Calculated properties

PBE0-D4//rev-vdW-DF2 run on solid Al(C3H9As)Br3 (C3H9As has SMILES C[As](C)C), molecular solid in P21/m, primitive cell of 2 formula units, assumed to pack like the corresponding gallium compound (remark: the same calculation in rev-vdW-DF2 missed its lab check on differences between like compounds) finished: E_sub (no ZPE or thermal corrections) = 107.9 kJ/mol, ΔH_sub(298 K) = 103.4 kJ/mol, D4 vdW part of the vibrationless sublimation energy = 89.9 kJ/mol
rev-vdW-DF2 run on solid Ga(C4H10O)Cl3 (C4H10O has SMILES CCOCC), molecular crystal, space group P21/c, 4 formula units per primitive cell, hypothetical packing copied from the Al analogue (remark: this method missed its lab check on differences between like compounds; this functional's sublimation energies depend on the pseudopotentials) finished: E_sub (no ZPE or thermal corrections) = 91.5 kJ/mol, ΔH_sub(298 K) = 87.2 kJ/mol, negative of the intermolecular lattice energy = 97.8 kJ/mol, single-molecule energy change on optimisation in vacuo from the solid-state geometry = -6.4 kJ/mol
rev-vdW-DF2 run on sublimation Al2(C6H11O)2Cl4(s) → Al2(C6H11O)2Cl4(g) (C6H11O has SMILES [O-]C1CCCCC1), molecular crystal, SG P-1, 1 f.u./primitive cell (remark: this method missed its lab check on differences between like compounds; this functional's sublimation energies depend on the pseudopotentials) finished: E_sub (no ZPE or thermal corrections) = 145.6 kJ/mol, ΔH_sub(298 K) = 142.0 kJ/mol, negative of the intermolecular lattice energy = 150.4 kJ/mol, single-molecule energy change on optimisation in vacuo from the solid-state geometry = -4.8 kJ/mol
r2SCAN-D4//rev-vdW-DF2 run on sublimation Zn4(C2H7N2)4(Et)4(s) → Zn4(C2H7N2)4(Et)4(g) (C2H7N2 has SMILES CN(C)[NH-]), molecular crystal, space group P21/c, Z = 4 in the primitive cell (remark: the same calculation in rev-vdW-DF2 missed its lab check on differences between like compounds) finished: E_sub (no ZPE or thermal corrections) = 149.6 kJ/mol, ΔH_sub(298 K) estimated as ΔE_static − 2RT = 144.7 kJ/mol, D4 vdW part of the vibrationless sublimation energy = 94.8 kJ/mol
r2SCAN+rVV10//rev-vdW-DF2 run on solid Ba(C2H12B2N)2(dme) (C2H12B2N has SMILES [BH3-][N+]([BH3-])(C)C), molecules joined by long bonds, space group P21/c, 4 formula units per primitive cell (remark: the same calculation in rev-vdW-DF2 missed its lab check on differences between like compounds) finished: E_sub (no ZPE or thermal corrections) = 192.3 kJ/mol, ΔH_sub(298 K) estimated as ΔE_static − 2RT = 187.3 kJ/mol
PBE0-D4//rev-vdW-DF2 run on solid Ti(C12H20N)(C7H7) (C12H20N has SMILES CC(C)(C)c1ccc(C(C)(C)C)[n-]1, C7H7 has SMILES C1=CC=C[CH-]C=C1), molecular crystal, space group P21/c, 4 formula units per primitive cell, hypothetical packing copied from the Zr analogue (remark: the same calculation in rev-vdW-DF2 missed its lab check on differences between like compounds) finished: E_sub (no ZPE or thermal corrections) = 99.0 kJ/mol, ΔH_sub(298 K) estimated as ΔE_static − 2RT = 94.1 kJ/mol, D4 vdW part of the vibrationless sublimation energy = 110.4 kJ/mol
r2SCAN-D4//rev-vdW-DF2 run on the sublimation 1/2 In2(mmp)2(Me)4(s) → InC7H17O2(g), molecular crystal, space group P21/c, 2 formula units per primitive cell (remark: the same calculation in rev-vdW-DF2 missed its lab check on differences between like compounds) finished: E_sub (no ZPE or thermal corrections) = 145.2 kJ/mol, ΔH_sub(298 K) estimated as ΔE_static − 2RT = 140.3 kJ/mol
PBE0-D4//rev-vdW-DF2 run on solid Al(C13H35N3Si3)Cl (C13H35N3Si3 has SMILES C[Si](C)(C)[N-]CCN(CC[N-][Si](C)(C)C)[Si](C)(C)C), molecular crystal, space group P21/c, Z = 4 in the primitive cell (remark: the same calculation in rev-vdW-DF2 missed its lab check on differences between like compounds) finished: E_sub (no ZPE or thermal corrections) = 118.7 kJ/mol, ΔH_sub(298 K) estimated as ΔE_static − 2RT = 113.8 kJ/mol, D4 vdW part of the vibrationless sublimation energy = 128.8 kJ/mol
PBE0-D4//rev-vdW-DF2 run on solid form of Ga(CH5N)H3 containing the CH5N moiety (SMILES CN), molecular crystal, space group C2/c, Z = 4 in the primitive cell (remark: the same calculation in rev-vdW-DF2 missed its lab check on differences between like compounds) finished: E_sub (no ZPE or thermal corrections) = 86.4 kJ/mol, ΔH_sub(298 K) = 81.2 kJ/mol, D4 vdW part of the vibrationless sublimation energy = 46.2 kJ/mol
PBE0-D4//rev-vdW-DF2 run on solid Mn(CO)5Cl, molecular crystal, space group Pnma, 4 formula units per primitive cell (remark: the same calculation in rev-vdW-DF2 missed its lab check on differences between like compounds) finished: E_sub (no ZPE or thermal corrections) = 87.9 kJ/mol, ΔH_sub(298 K) = 82.9 kJ/mol, D4 vdW part of the vibrationless sublimation energy = 79.2 kJ/mol
rev-vdW-DF2 run on solid Ti(C15H28N3)(NMe2)3 (C15H28N3 has SMILES CN(C)C(=NC1CCCCC1)[N-]C1CCCCC1), molecular crystal, space group P21/c, 4 formula units per primitive cell (remark: this method missed its lab check on differences between like compounds; this functional's sublimation energies depend on the pseudopotentials) finished: E_sub (no ZPE or thermal corrections) = 143.7 kJ/mol, ΔH_sub(298 K) = 140.1 kJ/mol, negative of the intermolecular lattice energy = 150.9 kJ/mol, single-molecule energy change on optimisation in vacuo from the solid-state geometry = -7.2 kJ/mol
rev-vdW-DF2 run on sublimation Ga2(C6H9F3NO)2(Me)4(s) → Ga2(C6H9F3NO)2(Me)4(g) (C6H9F3NO has SMILES CC(C)(C)N=C([O-])C(F)(F)F), disordered molecular solid treated as ordered, P21/c symmetry, primitive cell of 2 formula units, packing assumed from the corresponding aluminum compound (remark: this method missed its lab check on differences between like compounds; this functional's sublimation energies depend on the pseudopotentials) finished: E_sub (no ZPE or thermal corrections) = 123.6 kJ/mol, ΔH_sub(298 K) estimated as ΔE_static − 2RT = 118.7 kJ/mol, negative of the intermolecular lattice energy = 130.6 kJ/mol, single-molecule energy change on optimisation in vacuo from the solid-state geometry = -7.0 kJ/mol
PBE0-D4//rev-vdW-DF2 run on the sublimation In2(C7H8NO)2(Me)4(s) → In2(C7H8NO)2(Me)4(g) (C7H8NO has SMILES CC([O-])c1ccccn1), molecular crystal, space group P2/c, 2 formula units per primitive cell, hypothetical packing copied from the Ga analogue (remark: the same calculation in rev-vdW-DF2 missed its lab check on differences between like compounds) finished: E_sub (no ZPE or thermal corrections) = 150.6 kJ/mol, ΔH_sub(298 K) estimated as ΔE_static − 2RT = 145.7 kJ/mol, D4 vdW part of the vibrationless sublimation energy = 161.3 kJ/mol
r2SCAN-D4//rev-vdW-DF2 run on solid Sn(tBu)2(S2CNMe2)Cl, molecular crystal, P21/c, Z = 4 (primitive cell), ordered model of the disordered structure (remark: the same calculation in rev-vdW-DF2 missed its lab check on differences between like compounds) finished: E_sub (no ZPE or thermal corrections) = 120.9 kJ/mol, ΔH_sub(298 K) estimated as ΔE_static − 2RT = 116.0 kJ/mol, D4 vdW part of the vibrationless sublimation energy = 71.1 kJ/mol
rev-vdW-DF2 run on the sublimation Mg2(iPr-amd)4(s) → Mg2(iPr-amd)4(g), molecular crystal, space group C2/c, 2 formula units per primitive cell (remark: this method missed its lab check on differences between like compounds; this functional's sublimation energies depend on the pseudopotentials) finished: E_sub (no ZPE or thermal corrections) = 174.2 kJ/mol, ΔH_sub(298 K) estimated as ΔE_static − 2RT = 169.3 kJ/mol, negative of the intermolecular lattice energy = 177.5 kJ/mol, single-molecule energy change on optimisation in vacuo from the solid-state geometry = -3.2 kJ/mol
r2SCAN+rVV10//rev-vdW-DF2 run on solid Al(C9H19N)(C3HF6O)3 (C9H19N has SMILES CC1(C)CCCC(C)(C)N1, C3HF6O has SMILES [O-]C(C(F)(F)F)C(F)(F)F), molecular solid in P21/c, primitive cell of 4 formula units, assumed to pack like the corresponding indium compound (remark: the same calculation in rev-vdW-DF2 missed its lab check on differences between like compounds) finished: E_sub (no ZPE or thermal corrections) = 155.1 kJ/mol, ΔH_sub(298 K) estimated as ΔE_static − 2RT = 150.1 kJ/mol
rev-vdW-DF2 run on sublimation 1/2 Al2(C2H6NO)2(Et)4(s) → AlC6H16NO(g) (C2H6NO has SMILES NCC[O-]), molecular crystal, space group P21/c, Z = 2 in the primitive cell (remark: this method missed its lab check on differences between like compounds; this functional's sublimation energies depend on the pseudopotentials) finished: E_sub (no ZPE or thermal corrections) = 152.8 kJ/mol, ΔH_sub(298 K) = 147.5 kJ/mol
PBE0-D4//rev-vdW-DF2 run on solid W(C13H28N3)(NtBu)2Cl (C13H28N3 has SMILES CC(C)N=C([N-]C(C)C)N(C(C)C)C(C)C), molecular crystal, space group P-1, Z = 2 in the primitive cell (remark: the same calculation in rev-vdW-DF2 missed its lab check on differences between like compounds) finished: E_sub (no ZPE or thermal corrections) = 116.4 kJ/mol, ΔH_sub(298 K) estimated as ΔE_static − 2RT = 111.4 kJ/mol, D4 vdW part of the vibrationless sublimation energy = 131.1 kJ/mol
r2SCAN-D4//rev-vdW-DF2 run on solid Ga(PMe3)H3, molecular crystal, space group P21/m, 2 formula units per primitive cell (remark: the same calculation in rev-vdW-DF2 missed its lab check on differences between like compounds) finished: E_sub (no ZPE or thermal corrections) = 79.3 kJ/mol, ΔH_sub(298 K) = 73.8 kJ/mol, D4 vdW part of the vibrationless sublimation energy = 35.5 kJ/mol
rev-vdW-DF2 run on solid Fe(C8H7F3NOS)2(OtBu) (C8H7F3NOS has SMILES Cc1nc(C=C([O-])C(F)(F)F)sc1C), molecular crystal, space group P-1, Z = 2 in the primitive cell (remark: this method missed its lab check on differences between like compounds; this functional's sublimation energies depend on the pseudopotentials) finished: E_sub (no ZPE or thermal corrections) = 182.4 kJ/mol, ΔH_sub(298 K) estimated as ΔE_static − 2RT = 177.4 kJ/mol, negative of the intermolecular lattice energy = 193.8 kJ/mol, single-molecule energy change on optimisation in vacuo from the solid-state geometry = -11.4 kJ/mol
r2SCAN-D4//rev-vdW-DF2 run on solid Cr(C8H10)(CO)3 (C8H10 has SMILES Cc1cccc(C)c1), molecular crystal, space group P21/m, Z = 2 in the primitive cell (remark: the same calculation in rev-vdW-DF2 missed its lab check on differences between like compounds) finished: E_sub (no ZPE or thermal corrections) = 102.2 kJ/mol, ΔH_sub(298 K) = 96.2 kJ/mol, D4 vdW part of the vibrationless sublimation energy = 53.6 kJ/mol
rev-vdW-DF2 run on GeBr4 crystal, molecular crystal, space group Pa-3, 8 formula units per primitive cell (remark: this method missed its lab check on differences between like compounds; this functional's sublimation energies depend on the pseudopotentials) finished: E_sub (no ZPE or thermal corrections) = 65.3 kJ/mol, ΔH_sub(298 K) = 60.4 kJ/mol, negative of the intermolecular lattice energy = 65.5 kJ/mol, single-molecule energy change on optimisation in vacuo from the solid-state geometry = -0.2 kJ/mol
r2SCAN+rVV10//rev-vdW-DF2 run on sublimation 1/2 Fe2(C4H14NSi2)4(s) → FeC8H28N2Si4(g) (C4H14NSi2 has SMILES C[SiH](C)[N-][SiH](C)C), molecular crystal, SG P-1, 1 f.u./primitive cell (remark: the same calculation in rev-vdW-DF2 missed its lab check on differences between like compounds; the crystal's bond lengths may be wrong, to judge by measurements) finished: E_sub (no ZPE or thermal corrections) = 187.2 kJ/mol, ΔH_sub(298 K) estimated as ΔE_static − 2RT = 182.2 kJ/mol
r2SCAN-D4//rev-vdW-DF2 run on process 1/2 Ni2(C5H5)2(CO)2 (solid) → NiC6H5O (gas), molecular crystal, P-1, Z = 4 (primitive cell), ordered model of the disordered structure (remark: the same calculation in rev-vdW-DF2 missed its lab check on differences between like compounds) finished: E_sub (no ZPE or thermal corrections) = 165.2 kJ/mol, ΔH_sub(298 K) estimated as ΔE_static − 2RT = 160.2 kJ/mol
r2SCAN+rVV10//rev-vdW-DF2 run on the sublimation 1/2 Al2(OSiMe3)2Cl4(s) → AlC3Cl2H9OSi(g), molecular crystal, space group P21/c, 2 formula units per primitive cell (remark: the same calculation in rev-vdW-DF2 missed its lab check on differences between like compounds) finished: E_sub (no ZPE or thermal corrections) = 206.1 kJ/mol, ΔH_sub(298 K) = 200.0 kJ/mol
r2SCAN-D4//rev-vdW-DF2 run on solid Ga(iPr-guan)3, molecular solid in P-1, primitive cell of 2 formula units, assumed to pack like the corresponding indium compound (remark: the same calculation in rev-vdW-DF2 missed its lab check on differences between like compounds) finished: E_sub (no ZPE or thermal corrections) = 132.2 kJ/mol, ΔH_sub(298 K) estimated as ΔE_static − 2RT = 127.2 kJ/mol, D4 vdW part of the vibrationless sublimation energy = 98.6 kJ/mol
rev-vdW-DF2 run on solid Si4O4Cl8 (SMILES Cl[Si]1(Cl)O[Si](Cl)(Cl)O[Si](Cl)(Cl)O[Si](Cl)(Cl)O1), molecular crystal, space group P-1, 1 formula unit per primitive cell (remark: this method missed its lab check on differences between like compounds; this functional's sublimation energies depend on the pseudopotentials) finished: E_sub (no ZPE or thermal corrections) = 110.1 kJ/mol, ΔH_sub(298 K) = 105.4 kJ/mol, negative of the intermolecular lattice energy = 113.3 kJ/mol, single-molecule energy change on optimisation in vacuo from the solid-state geometry = -3.2 kJ/mol
r2SCAN+rVV10//rev-vdW-DF2 run on sublimation Ga2(NMe2)4(Me)2(s) → Ga2(NMe2)4(Me)2(g), molecular crystal, P21/c, Z = 4 (primitive cell), ordered model of the disordered structure (remark: the same calculation in rev-vdW-DF2 missed its lab check on differences between like compounds) finished: E_sub (no ZPE or thermal corrections) = 113.6 kJ/mol, ΔH_sub(298 K) = 110.1 kJ/mol
r2SCAN-D4//rev-vdW-DF2 run on sublimation Cu2(C7H12N3)2(s) → Cu2(C7H12N3)2(g) (C7H12N3 has SMILES C1CN=C2[N-]CCCN2C1), molecular crystal, space group P21/c, Z = 2 in the primitive cell (remark: the same calculation in rev-vdW-DF2 missed its lab check on differences between like compounds) finished: E_sub (no ZPE or thermal corrections) = 171.4 kJ/mol, ΔH_sub(298 K) = 169.1 kJ/mol, D4 vdW part of the vibrationless sublimation energy = 99.1 kJ/mol
PBE0-D4//rev-vdW-DF2 run on solid Ga2(C10H22N2O2)(iPr)4 (C10H22N2O2 has SMILES CC(C)(C)N([O-])CCN([O-])C(C)(C)C), molecular crystal, space group P21/c, Z = 4 in the primitive cell (remark: the same calculation in rev-vdW-DF2 missed its lab check on differences between like compounds) finished: E_sub (no ZPE or thermal corrections) = 120.1 kJ/mol, ΔH_sub(298 K) estimated as ΔE_static − 2RT = 115.1 kJ/mol, D4 vdW part of the vibrationless sublimation energy = 138.3 kJ/mol
PBE0-D4//rev-vdW-DF2 run on sublimation 1/2 Cu2(C8H17N2O)2(s) → CuC8H17N2O(g) (C8H17N2O has SMILES COC(=NC(C)C)[N-]C(C)C), molecular crystal, space group P-1, Z = 4 in the primitive cell (remark: the same calculation in rev-vdW-DF2 missed its lab check on differences between like compounds) finished: E_sub (no ZPE or thermal corrections) = 287.6 kJ/mol, ΔH_sub(298 K) estimated as ΔE_static − 2RT = 282.6 kJ/mol
r2SCAN-D4//rev-vdW-DF2 run on solid Rh2(C14H18)(CO)4 (C14H18 has SMILES CC1=C(C)C2=C(C)C(C)=C(C)C2=C1C), molecular crystal, space group P21/c, Z = 4 in the primitive cell (remark: the same calculation in rev-vdW-DF2 missed its lab check on differences between like compounds) finished: E_sub (no ZPE or thermal corrections) = 117.6 kJ/mol, ΔH_sub(298 K) estimated as ΔE_static − 2RT = 112.7 kJ/mol, D4 vdW part of the vibrationless sublimation energy = 75.2 kJ/mol